Q: What does r2SCAN meta-GGA give for molybdenum at the iron position in FeHf5Sb2 (space group No. 15) (1 of 4 replaced)?
A: The length of lattice vector a is 12.23 angstrom, the lattice constant b is 10.87 angstrom, the unit cell dimension c is 5.598 angstrom, the average distance from the dopant site to its 10 nearest neighbors is 2.771 angstrom and the change in cell volume per atom is 1.375 %.